Simulation summary

titanium indium oxide (Ti6In2O) [P4/mmm] | LDA | density of states within about 0.2 eV of the Fermi level: 1.228 states/eV per atom
intermetallic Zr2PtAl3 [P3m1] | r2SCAN-L | density of states within about 0.2 eV of the Fermi level: 0.724 states/eV per atom
PtNiCu2 [I4/mmm] | PBEsol | density of states within about 0.2 eV of the Fermi level: 1.292 states/eV per atom | shear modulus (Hill average): 61.64 GPa | Young's modulus (Hill average): 168.7 GPa | Drude plasma energy (mean over directions): 5.907 eV | Drude plasma energy (in the basal plane): 6.218 eV | Drude plasma energy (along c): 5.232 eV
Ba2Rh [P63mc] | optB88-vdW | density of states within about 0.2 eV of the Fermi level: 0.686 states/eV per atom